Calculated properties

1. FeLi3F6 [R-3], transition: Curie: r2SCAN linear response Weiss temperature from linear-response exchange parameters -7 K